Relaxed structures from a DFT study of these cases:
- Sb on Si's site with added H near the interface of nitrided SiO2 on the polar faces of 4H-SiC
- Sb on Si's site near the interface of nitrided SiO2 on the polar faces of 4H-SiC

They can include metastable forms and reference structures, such as a clean host or a free molecule. Learned potentials proposed many of the starting structures, and made any amorphous part.

A periodic cell (C83H3N13O62SbSi121, charge -1), relaxed in HSE06:
283
Lattice="11.0972 0 0 -0.4268 11.089 0 -0.4669 -0.38 26.8402" pbc="T T T"
C 7.991 0.711 0.546
C 2.029 2.07 0.726
C 3.287 7.3 0.695
C 0.204 7.956 0.684
C 10.129 2.95 0.81
C 6.334 6.531 0.758
N 5.006 1.387 0.932
C 1.214 5.07 0.872
N 8.373 8.797 0.897
N 5.405 9.576 0.878
N 10.543 10.98 0.906
N 7.093 3.621 0.977
N 4.193 4.295 0.983
N 9.246 5.836 1.015
N 2.45 10.259 0.951
Si 9.73 1.143 1.319
Si 5.025 7.865 1.3
Si 1.991 8.56 1.339
Si 10.044 9.298 1.306
Si 7.103 10.017 1.266
Si 1.576 0.333 1.37
Si 6.682 1.913 1.355
Si 3.761 2.599 1.375
Si 0.765 3.344 1.436
Si 8.772 4.148 1.441
Si 5.841 4.79 1.445
Si 2.945 5.527 1.435
Si 8.044 7.088 1.415
Si 4.139 10.768 1.375
Si -0.163 6.261 1.473
C 1.577 0.389 3.25
C 9.681 1.145 3.215
C 6.711 1.867 3.239
C 4.991 7.785 3.206
C 1.991 8.506 3.229
C 10.123 9.249 3.211
C 7.128 10.04 3.187
C 3.713 2.603 3.261
C 0.744 3.346 3.295
C 8.826 4.101 3.3
C 5.854 4.843 3.305
C 2.882 5.576 3.296
C -0.123 6.3 3.316
C 7.975 7.069 3.283
C 4.142 10.744 3.253
Si 8.835 10.498 3.85
Si 6.278 0.153 3.88
Si 3.286 0.88 3.892
Si 0.298 1.615 3.885
Si 8.404 2.365 3.891
Si 5.43 3.102 3.897
Si 2.453 3.842 3.914
Si 10.542 4.575 3.92
Si 7.554 5.342 3.928
Si 4.581 6.075 3.914
Si 1.588 6.794 3.909
Si 9.686 7.549 3.908
Si 6.696 8.311 3.869
Si 3.708 9.017 3.869
Si 0.72 9.749 3.874
C 8.833 10.491 5.749
C 6.281 0.151 5.772
C 3.29 0.884 5.775
C 0.297 1.618 5.766
C 8.407 2.366 5.776
C 5.439 3.109 5.774
C 2.446 3.845 5.788
C 10.538 4.587 5.788
C 7.552 5.34 5.803
C 4.576 6.076 5.797
C 1.583 6.794 5.788
C 9.683 7.546 5.785
C 6.691 8.296 5.772
C 3.708 9.015 5.768
C 0.724 9.745 5.761
Si 1.58 0.381 6.389
Si 9.684 1.126 6.384
Si 6.705 1.872 6.417
Si 3.738 2.612 6.391
Si 0.723 3.353 6.386
Si 8.828 4.098 6.405
Si 5.849 4.836 6.424
Si 2.871 5.571 6.419
Si -0.133 6.315 6.409
Si 7.975 7.064 6.421
Si 4.989 7.798 6.424
Si 2.001 8.515 6.407
Si 10.115 9.265 6.402
Si 7.128 10.012 6.411
Si 4.147 10.744 6.401
C 3.753 2.619 8.247
C 0.716 3.363 8.245
C 1.587 0.378 8.266
C 9.679 1.125 8.251
C 6.702 1.875 8.305
C 8.82 4.104 8.273
C 5.843 4.836 8.308
C 2.872 5.569 8.296
C -0.14 6.322 8.283
C 7.976 7.062 8.309
C 4.987 7.793 8.314
C 1.996 8.506 8.283
C 10.114 9.265 8.281
C 7.127 10.008 8.304
C 4.154 10.744 8.28
Si 2.039 2.132 8.81
Si -0.136 -0.096 8.896
Si 7.984 0.646 8.938
Si 4.987 1.377 8.936
Si 10.091 2.852 8.854
Si 7.125 3.605 8.935
Si 1.154 5.105 8.891
Si 9.261 5.82 8.93
Si 6.267 6.561 8.948
Si 0.289 8.04 8.941
Si 8.414 8.788 8.946
Si 2.455 10.22 8.9
Si 4.14 4.332 8.951
Si 3.279 7.291 8.96
Si 5.417 9.513 8.957
C 2.088 2.273 10.604
C 10.083 2.853 10.702
C 2.548 10.108 10.739
C 10.865 -0.114 10.76
C 7.968 0.655 10.834
C 4.969 1.374 10.841
C 7.129 3.609 10.826
C 1.147 5.14 10.758
C 9.263 5.817 10.827
C 6.272 6.56 10.839
C 8.412 8.784 10.842
C 4.158 4.346 10.861
C 3.278 7.262 10.866
C 0.278 8.044 10.85
C 5.431 9.497 10.862
Si 0.723 3.373 11.159
Si 9.688 1.168 11.444
Si 6.678 1.885 11.447
Si 8.859 4.077 11.43
Si 7.982 7.059 11.441
Si 3.699 2.63 11.487
Si 5.862 4.84 11.476
Si 2.841 5.545 11.491
Si -0.132 6.309 11.482
Si 4.979 7.764 11.499
Si 1.989 8.488 11.498
Si 10.11 9.287 11.495
Si 7.125 10.014 11.467
Si 4.145 10.725 11.494
Sb 1.65 0.45 11.604
C 0.731 3.259 12.891
C 9.731 1.184 13.341
C 6.667 1.896 13.318
C 8.891 4.062 13.342
C 7.989 7.069 13.308
C 3.642 2.6 13.43
C 5.886 4.838 13.383
C 2.809 5.519 13.416
C -0.145 6.265 13.419
C 4.954 7.735 13.417
C 1.933 8.53 13.405
C 10.122 9.332 13.422
C 7.098 10.027 13.354
C 4.071 10.736 13.42
Si 8.408 2.364 13.915
Si 2.182 3.758 13.899
Si -0.378 4.394 13.869
Si 7.645 5.334 13.914
Si 6.233 0.176 13.97
Si 5.402 3.134 13.999
Si 4.536 5.972 14.044
Si 9.673 7.592 13.971
Si 6.686 8.278 13.969
Si 3.653 8.985 13.961
Si 8.811 10.569 13.95
Si 0.35 1.846 14.113
Si 1.54 6.733 14.083
Si 3.242 0.901 14.246
Si 0.693 9.805 14.277
C 1.477 0.48 14.402
C 0.694 3.451 15.205
H 6.701 8.27 15.45
O 7.909 5.432 15.535
O 8.438 2.205 15.56
O 3.467 8.849 15.586
O 8.607 10.735 15.594
N 6.383 0.43 15.711
O 4.542 5.682 15.689
N 9.496 7.72 15.695
O 3.797 1.023 15.794
N 5.462 3.15 15.762
N 1.609 6.674 15.879
N 0.734 9.239 15.95
Si 8.001 0.765 16.189
H 0.682 3.489 16.291
Si 2.137 8.294 16.335
Si 5.213 1.526 16.355
Si 8.959 6.268 16.432
Si 5.013 4.512 16.728
O 10.299 5.367 16.734
Si -0.628 8.654 16.782
Si 0.579 6.142 17.189
O 6.085 5.191 17.748
O 7.992 0.884 17.773
O 3.912 3.917 17.813
O 8.209 6.737 17.758
O -0.01 7.541 17.802
O 2.637 8.222 17.854
O 9.755 9.588 17.899
O 5.106 1.611 17.98
Si 6.865 6.351 18.539
O 1.137 5.547 18.627
Si 4.04 2.587 18.743
O 5.968 7.689 18.701
O 0.293 0.605 18.812
O 2.6 1.874 18.883
Si 10.016 10.44 19.234
Si 7.644 0.389 19.257
Si 2.484 8.763 19.347
O 2.045 10.314 19.285
O 6.049 10.346 19.299
Si 1.762 0.663 19.495
Si 5.546 8.855 19.736
O 9.016 -0.234 19.8
O 7.424 5.82 19.954
Si 0.675 6.319 20.017
O 3.959 8.782 20.004
O 7.401 1.719 20.139
O 10.135 6.186 20.14
O 1.449 7.766 20.109
O 4.561 2.842 20.247
O -0.377 9.803 20.59
Si 8.792 5.503 20.756
O 8.906 3.876 20.852
O 1.499 0.821 21.105
O 6.244 8.483 21.137
Si 7.897 2.7 21.333
O 1.172 5.613 21.402
Si 5.103 2.628 21.744
Si 0.238 10.698 21.813
O 6.529 3.383 21.889
O 5.415 1.086 22.16
O 8.565 6.097 22.234
O 7.667 10.401 22.181
O 8.618 1.84 22.503
Si 6.639 9.212 22.501
O 10.567 0.141 22.744
O 3.986 3.132 22.779
O 1.263 9.936 22.811
Si 9.004 0.349 23.002
Si 1.279 5.771 22.998
O 5.354 9.833 23.247
O 2.324 6.917 23.447
O 7.336 8.142 23.441
Si 5.297 0.247 23.537
Si 7.727 6.592 23.497
O 1.828 4.374 23.567
O 6.394 5.696 23.686
O -0.104 6.121 23.747
O 3.745 0.209 23.901
Si 3.183 3.672 24.055
Si 2.04 10.368 24.169
O 8.66 0.035 24.571
O 4.572 7.323 24.657
O 6.168 0.875 24.77
O 4.191 4.694 24.796
Si 5.285 5.877 24.834
O 8.634 6.533 24.813
Si 2.978 7.524 24.784
O 2.548 9.053 24.929
O 1.517 0.149 25.134
O 2.653 2.543 25.082
Si 10.123 6.057 25.107
O -0.045 2.177 25.225
O 8.282 2.377 25.358
Si 7.623 0.873 25.513
O 9.983 4.479 25.481
Si 1.429 1.665 25.695
Si 9.742 2.921 25.838
O 2.547 6.718 26.131
O -0.298 7.153 26.13
O 6.101 5.906 26.216
H 0.79 4.695 26.624

A periodic cell (C83H4N13O62SbSi121), relaxed in r2SCAN:
284
Lattice="11.0972 0 0 -0.4268 11.089 0 -0.4669 -0.38 26.8402" pbc="T T T"
C 7.983 0.711 0.529
C 2.019 2.067 0.71
C 6.337 6.528 0.746
C 3.282 7.296 0.682
C 0.205 7.96 0.674
C 10.125 2.95 0.785
N 5 1.387 0.906
C 1.212 5.068 0.85
N 8.37 8.796 0.873
N 5.401 9.575 0.852
N 2.446 10.26 0.929
N 10.539 10.981 0.884
N 7.089 3.62 0.954
N 4.188 4.294 0.96
N 9.245 5.836 0.991
Si 7.1 10.017 1.238
Si 1.571 0.333 1.349
Si 9.724 1.145 1.295
Si 6.676 1.913 1.331
Si 3.753 2.598 1.348
Si 5.023 7.863 1.269
Si 1.991 8.56 1.318
Si 10.041 9.299 1.281
Si 4.135 10.768 1.346
Si 0.758 3.343 1.414
Si 8.77 4.148 1.414
Si 5.837 4.789 1.422
Si 2.941 5.524 1.414
Si -0.162 6.261 1.45
Si 8.044 7.088 1.392
C 1.573 0.387 3.235
C 9.678 1.145 3.198
C 6.706 1.867 3.221
C 3.71 2.602 3.244
C 4.99 7.783 3.187
C 1.989 8.505 3.215
C 10.12 9.248 3.195
C 7.125 10.038 3.168
C 4.14 10.743 3.233
C 0.74 3.346 3.279
C 8.823 4.101 3.28
C 5.851 4.841 3.288
C 2.879 5.573 3.28
C -0.124 6.298 3.298
C 7.974 7.068 3.266
Si 6.694 8.309 3.849
Si 3.708 9.015 3.848
Si 8.832 10.497 3.829
Si 6.276 0.152 3.858
Si 3.284 0.879 3.872
Si 0.295 1.615 3.866
Si 8.4 2.366 3.869
Si 5.426 3.101 3.879
Si 2.45 3.84 3.896
Si 10.538 4.574 3.902
Si 7.551 5.34 3.909
Si 4.578 6.074 3.895
Si 1.586 6.792 3.89
Si 9.685 7.546 3.888
Si 0.717 9.747 3.855
C 8.831 10.491 5.736
C 6.28 0.151 5.759
C 3.289 0.883 5.763
C 0.294 1.618 5.755
C 8.402 2.368 5.761
C 5.436 3.108 5.764
C 2.443 3.844 5.778
C 10.535 4.585 5.778
C 7.55 5.338 5.792
C 4.573 6.075 5.787
C 1.58 6.791 5.777
C 9.681 7.541 5.772
C 6.689 8.295 5.762
C 3.708 9.013 5.756
C 0.722 9.743 5.75
Si 1.578 0.38 6.37
Si 9.678 1.129 6.363
Si 6.703 1.872 6.402
Si 3.736 2.612 6.376
Si 0.721 3.354 6.373
Si 8.825 4.097 6.394
Si 5.847 4.836 6.412
Si 2.869 5.569 6.407
Si -0.135 6.313 6.397
Si 7.973 7.062 6.408
Si 4.988 7.797 6.411
Si 2 8.512 6.388
Si 10.111 9.259 6.379
Si 7.127 10.011 6.396
Si 4.149 10.743 6.381
C 9.67 1.13 8.236
C 3.751 2.62 8.243
C 0.714 3.364 8.242
C 1.583 0.377 8.26
C 6.698 1.876 8.3
C 8.82 4.102 8.272
C 5.843 4.836 8.306
C 2.869 5.567 8.296
C -0.14 6.32 8.282
C 7.973 7.058 8.306
C 4.986 7.792 8.312
C 1.997 8.501 8.275
C 10.109 9.255 8.264
C 7.127 10.008 8.3
C 4.158 10.743 8.27
Si 2.038 2.139 8.791
Si 10.938 -0.104 8.853
Si 7.979 0.646 8.931
Si 4.987 1.377 8.927
Si 10.091 2.852 8.852
Si 7.124 3.605 8.931
Si 4.141 4.333 8.944
Si 1.151 5.103 8.892
Si 9.259 5.819 8.926
Si 6.266 6.56 8.944
Si 0.288 8.039 8.931
Si 8.41 8.783 8.938
Si 5.42 9.512 8.95
Si 2.462 10.213 8.868
Si 3.279 7.287 8.955
C 2.088 2.276 10.603
C 10.818 -0.131 10.711
C 10.087 2.851 10.713
C 2.562 10.102 10.722
C 7.964 0.656 10.84
C 4.968 1.375 10.847
C 7.129 3.609 10.831
C 1.145 5.129 10.773
C 9.262 5.818 10.833
C 6.269 6.56 10.845
C 8.408 8.78 10.847
C 4.155 4.345 10.868
C 3.275 7.265 10.875
C 0.279 8.046 10.854
C 5.43 9.498 10.868
Si 0.718 3.367 11.192
Sb 1.616 0.42 11.425
Si 9.682 1.168 11.444
Si 8.857 4.079 11.436
Si 7.979 7.057 11.449
Si 6.68 1.888 11.454
Si 3.705 2.632 11.49
Si 5.862 4.841 11.482
Si 2.84 5.547 11.498
Si -0.134 6.309 11.486
Si 4.98 7.765 11.507
Si 1.987 8.487 11.506
Si 10.104 9.28 11.492
Si 7.126 10.014 11.474
Si 4.155 10.727 11.497
C 0.737 3.253 12.935
C 6.672 1.898 13.33
C 7.99 7.073 13.321
H 1.377 0.474 13.364
C 9.741 1.186 13.36
C 8.892 4.068 13.357
C 5.887 4.842 13.394
C 2.812 5.525 13.433
C -0.141 6.276 13.432
C 4.956 7.741 13.433
C 1.938 8.541 13.428
C 10.135 9.342 13.441
C 7.106 10.029 13.368
C 4.077 10.74 13.437
C 3.646 2.6 13.451
Si 8.407 2.371 13.933
Si 2.191 3.771 13.931
Si -0.384 4.42 13.892
Si 7.643 5.339 13.932
Si 6.249 0.18 13.99
Si 5.418 3.141 14.02
Si 9.669 7.595 13.991
Si 6.689 8.28 13.991
Si 3.661 8.986 13.989
Si 8.815 10.57 13.972
Si 4.541 5.978 14.063
Si 1.544 6.734 14.109
Si 0.302 1.915 14.197
Si 3.311 0.917 14.285
Si 0.69 9.74 14.345
C 1.488 0.486 14.455
C 0.682 3.489 15.261
H 6.704 8.271 15.473
O 8.45 2.206 15.579
O 7.9 5.435 15.555
O 3.465 8.863 15.616
O 8.627 10.741 15.617
N 6.393 0.431 15.733
O 4.542 5.69 15.706
N 9.499 7.726 15.713
O 3.801 1.021 15.843
N 5.471 3.151 15.78
N 1.608 6.678 15.902
N 0.742 9.247 16.014
Si 8.013 0.765 16.222
H 0.666 3.539 16.347
Si 5.234 1.532 16.395
Si 2.155 8.284 16.389
Si 8.947 6.275 16.457
Si 5.013 4.518 16.75
O 10.29 5.373 16.755
Si 10.455 8.653 16.827
Si 0.574 6.139 17.222
O 7.999 0.886 17.802
O 3.899 3.914 17.813
O 6.088 5.191 17.765
O 8.199 6.76 17.775
O -0.012 7.542 17.834
O 2.665 8.187 17.897
O 9.715 9.586 17.921
O 5.127 1.623 18.014
O 1.144 5.539 18.644
Si 6.856 6.362 18.562
O 5.949 7.696 18.706
O 0.305 0.587 18.805
Si 4.043 2.598 18.767
O 2.61 1.863 18.891
Si 7.645 0.405 19.298
O 2.055 10.301 19.278
O 6.055 10.353 19.33
Si 10.011 10.441 19.256
Si 2.497 8.752 19.389
Si 1.771 0.65 19.505
O 9.028 -0.2 19.84
Si 5.554 8.856 19.765
O 7.419 5.826 19.971
Si 0.679 6.307 20.044
O 10.137 6.194 20.144
O 1.456 7.755 20.142
O 3.967 8.788 20.055
O 7.394 1.747 20.157
O 4.567 2.884 20.259
O -0.372 9.778 20.589
Si 8.792 5.523 20.776
O 8.908 3.897 20.886
O 1.502 0.799 21.113
O 6.277 8.458 21.146
Si 7.899 2.717 21.363
O 1.179 5.576 21.41
Si 5.101 2.642 21.761
Si 0.239 10.671 21.822
O 6.529 3.393 21.927
O 5.403 1.087 22.139
O 8.569 6.151 22.238
O 7.632 10.423 22.184
O 8.636 1.847 22.517
Si 6.627 9.214 22.514
O 10.562 0.112 22.744
O 3.969 3.134 22.785
O 1.266 9.9 22.811
Si 9.001 0.346 23.006
Si 1.281 5.768 23.007
O 5.311 9.82 23.221
O 2.336 6.918 23.43
Si 5.277 0.244 23.517
Si 7.719 6.616 23.508
O 7.326 8.17 23.484
O 1.813 4.378 23.611
O 6.387 5.707 23.662
O -0.114 6.14 23.724
O 3.723 0.222 23.886
Si 3.177 3.67 24.073
Si 2.037 10.357 24.168
O 8.664 0.028 24.577
O 6.159 0.868 24.747
O 4.579 7.323 24.676
O 4.198 4.686 24.807
Si 5.291 5.871 24.826
O 8.623 6.533 24.825
Si 2.981 7.52 24.777
O 2.564 9.053 24.937
O 1.5 0.131 25.127
O 2.656 2.526 25.089
Si 10.12 6.059 25.089
O -0.055 2.164 25.197
O 8.266 2.382 25.337
O 9.986 4.475 25.45
Si 7.612 0.873 25.497
Si 1.417 1.653 25.68
Si 9.733 2.919 25.808
O 2.524 6.695 26.107
O -0.287 7.157 26.104
O 6.135 5.889 26.197
H 0.793 4.692 26.6

A periodic cell (C83H4N13O62SbSi121, charge +1, net moment 1 μB), relaxed in r2SCAN:
284
Lattice="11.0972 0 0 -0.4268 11.089 0 -0.4669 -0.38 26.8402" pbc="T T T"
C 7.982 0.711 0.533
C 2.018 2.067 0.713
C 6.337 6.527 0.747
C 3.281 7.296 0.685
C 0.204 7.959 0.676
C 10.124 2.949 0.788
N 4.999 1.387 0.912
C 1.211 5.067 0.855
N 8.37 8.796 0.877
N 5.4 9.576 0.856
N 2.445 10.259 0.935
N 10.538 10.98 0.89
N 7.088 3.619 0.959
N 4.187 4.293 0.966
N 9.245 5.835 0.997
Si 7.099 10.018 1.237
Si 1.571 0.333 1.349
Si 9.723 1.146 1.294
Si 6.676 1.912 1.331
Si 3.751 2.597 1.347
Si 5.023 7.862 1.266
Si 1.989 8.56 1.318
Si 10.041 9.298 1.28
Si 4.134 10.767 1.345
Si 0.757 3.341 1.414
Si 8.77 4.147 1.413
Si 5.836 4.788 1.421
Si 2.94 5.524 1.414
Si -0.163 6.26 1.45
Si 8.044 7.087 1.391
C 1.572 0.387 3.241
C 9.677 1.144 3.203
C 6.705 1.867 3.226
C 3.709 2.601 3.249
C 4.989 7.782 3.189
C 1.988 8.505 3.22
C 10.12 9.248 3.2
C 7.124 10.037 3.172
C 4.138 10.743 3.238
C 0.739 3.345 3.284
C 8.823 4.1 3.284
C 5.85 4.84 3.291
C 2.878 5.573 3.284
C -0.125 6.297 3.303
C 7.974 7.068 3.269
Si 6.693 8.308 3.846
Si 3.707 9.014 3.846
Si 8.831 10.496 3.827
Si 6.275 0.151 3.858
Si 3.283 0.878 3.872
Si 0.294 1.614 3.866
Si 8.399 2.366 3.868
Si 5.425 3.101 3.878
Si 2.449 3.84 3.895
Si 10.537 4.574 3.901
Si 7.55 5.34 3.907
Si 4.578 6.073 3.893
Si 1.585 6.792 3.889
Si 9.684 7.545 3.886
Si 0.717 9.747 3.855
C 8.829 10.49 5.74
C 6.278 0.15 5.765
C 3.288 0.883 5.773
C 0.293 1.618 5.765
C 8.401 2.367 5.766
C 5.434 3.107 5.769
C 2.442 3.844 5.783
C 10.535 4.584 5.783
C 7.55 5.337 5.794
C 4.573 6.074 5.789
C 1.58 6.792 5.783
C 9.68 7.541 5.776
C 6.689 8.294 5.764
C 3.707 9.013 5.761
C 0.721 9.744 5.76
Si 1.577 0.38 6.37
Si 9.674 1.128 6.359
Si 6.701 1.872 6.398
Si 3.735 2.614 6.373
Si 0.721 3.356 6.371
Si 8.824 4.097 6.391
Si 5.847 4.836 6.408
Si 2.869 5.571 6.404
Si -0.136 6.313 6.394
Si 7.971 7.06 6.404
Si 4.989 7.795 6.408
Si 2.002 8.512 6.388
Si 10.107 9.258 6.375
Si 7.125 10.009 6.392
Si 4.148 10.74 6.379
C 9.665 1.13 8.241
C 1.58 0.379 8.283
C 6.696 1.876 8.302
C 3.749 2.623 8.25
C 0.715 3.367 8.251
C 8.819 4.102 8.274
C 5.844 4.835 8.307
C 2.87 5.568 8.297
C -0.141 6.321 8.284
C 7.973 7.056 8.307
C 4.986 7.79 8.314
C 1.999 8.502 8.287
C 10.105 9.253 8.27
C 7.125 10.006 8.301
C 4.156 10.74 8.28
Si 10.921 -0.109 8.839
Si 2.039 2.151 8.783
Si 7.971 0.644 8.927
Si 4.989 1.379 8.926
Si 10.087 2.854 8.85
Si 7.124 3.606 8.93
Si 4.145 4.339 8.941
Si 1.152 5.111 8.889
Si 9.258 5.818 8.926
Si 6.267 6.558 8.943
Si 0.286 8.035 8.932
Si 8.404 8.777 8.935
Si 5.423 9.506 8.947
Si 2.467 10.208 8.862
Si 3.284 7.283 8.954
C 2.093 2.293 10.624
C 10.794 -0.139 10.729
C 10.085 2.85 10.714
C 7.958 0.653 10.839
C 4.969 1.375 10.846
C 7.129 3.609 10.833
C 1.147 5.136 10.77
C 9.262 5.816 10.835
C 6.269 6.559 10.846
C 8.403 8.775 10.846
C 2.561 10.104 10.762
C 4.157 4.349 10.868
C 3.278 7.265 10.877
C 0.277 8.044 10.858
C 5.429 9.494 10.866
Si 0.704 3.391 11.19
Sb 1.592 0.426 11.283
Si 9.658 1.177 11.448
Si 8.853 4.081 11.44
Si 6.682 1.891 11.456
Si 3.73 2.644 11.495
Si 5.866 4.842 11.487
Si 2.842 5.547 11.503
Si -0.137 6.304 11.492
Si 7.976 7.052 11.452
Si 4.983 7.761 11.511
Si 1.984 8.463 11.517
Si 10.091 9.257 11.499
Si 7.124 10.01 11.476
Si 4.179 10.731 11.502
C 0.739 3.267 12.926
H 1.409 0.4 13.156
C 6.676 1.896 13.33
C 7.991 7.069 13.322
C 9.737 1.181 13.355
C 3.658 2.602 13.435
C 8.894 4.064 13.361
C 5.892 4.841 13.399
C 2.815 5.517 13.438
C -0.137 6.269 13.441
C 4.958 7.737 13.436
C 1.946 8.522 13.421
C 10.131 9.332 13.433
C 7.109 10.024 13.368
C 4.097 10.733 13.422
Si 8.405 2.371 13.941
Si 2.197 3.764 13.931
Si -0.385 4.415 13.903
Si 7.647 5.338 13.94
Si 6.26 0.177 13.993
Si 5.428 3.143 14.027
Si 9.667 7.586 13.997
Si 6.692 8.274 13.997
Si 3.669 8.982 13.988
Si 8.811 10.564 13.976
Si 0.299 1.91 14.135
Si 4.545 5.973 14.073
Si 1.549 6.726 14.119
Si 3.353 0.915 14.238
C 1.528 0.456 14.271
Si 0.693 9.702 14.305
C 0.688 3.443 15.257
H 6.706 8.269 15.478
O 8.443 2.202 15.581
O 7.916 5.437 15.557
O 3.463 8.89 15.61
O 8.619 10.745 15.615
N 6.379 0.429 15.731
O 4.542 5.686 15.71
N 9.499 7.738 15.711
O 3.772 1.013 15.811
N 5.455 3.143 15.781
N 1.613 6.706 15.902
N 0.739 9.289 15.989
Si 7.999 0.763 16.233
H 0.666 3.478 16.343
Si 5.205 1.522 16.393
Si 2.154 8.315 16.39
Si 8.957 6.283 16.465
O 10.311 5.389 16.739
Si 5.015 4.517 16.762
Si 10.451 8.68 16.819
Si 0.584 6.163 17.229
O 7.982 0.885 17.807
O 3.902 3.917 17.822
O 6.101 5.193 17.757
O 8.207 6.764 17.778
O -0.003 7.573 17.818
O 2.657 8.227 17.895
O 9.72 9.613 17.91
O 5.089 1.605 18.006
O 1.151 5.562 18.645
Si 6.862 6.364 18.568
O 5.952 7.695 18.708
O 0.305 0.599 18.811
Si 4.034 2.6 18.782
O 2.594 1.885 18.907
Si 7.64 0.405 19.311
O 2.059 10.322 19.294
O 6.052 10.352 19.336
Si 10.013 10.451 19.262
Si 2.495 8.771 19.401
Si 1.764 0.665 19.527
O 9.026 -0.201 19.84
Si 5.554 8.854 19.772
O 7.426 5.822 19.971
O 10.142 6.196 20.142
Si 0.684 6.316 20.057
O 1.453 7.767 20.14
O 3.967 8.787 20.056
O 7.395 1.752 20.161
O 4.58 2.88 20.262
O -0.369 9.783 20.588
Si 8.798 5.524 20.783
O 8.914 3.898 20.892
O 1.49 0.808 21.131
O 6.276 8.454 21.153
Si 7.904 2.72 21.371
O 1.188 5.582 21.415
Si 5.108 2.642 21.77
Si 0.235 10.668 21.833
O 6.534 3.396 21.935
O 5.408 1.088 22.146
O 8.572 6.158 22.241
O 7.624 10.426 22.184
O 8.64 1.846 22.521
Si 6.623 9.214 22.52
O 10.556 0.099 22.755
O 3.97 3.135 22.787
O 1.266 9.895 22.814
Si 8.996 0.343 23.01
Si 1.286 5.769 23.014
O 5.307 9.819 23.228
O 2.343 6.918 23.435
Si 5.274 0.243 23.522
Si 7.721 6.62 23.511
O 7.328 8.173 23.49
O 1.815 4.377 23.616
O 6.388 5.711 23.664
O -0.11 6.143 23.727
O 3.72 0.223 23.887
Si 3.179 3.67 24.076
Si 2.037 10.355 24.171
O 8.657 0.025 24.581
O 4.583 7.324 24.695
O 6.152 0.868 24.756
O 4.2 4.686 24.812
Si 5.293 5.87 24.83
O 8.624 6.533 24.829
Si 2.984 7.521 24.783
O 2.566 9.054 24.945
O 1.499 0.129 25.132
O 2.657 2.526 25.095
Si 10.12 6.059 25.09
O -0.056 2.162 25.2
O 8.264 2.382 25.342
Si 7.608 0.873 25.497
O 9.988 4.476 25.456
Si 1.417 1.652 25.679
Si 9.732 2.919 25.807
O 2.518 6.695 26.112
O -0.287 7.155 26.11
O 6.14 5.881 26.201
H 0.791 4.691 26.605
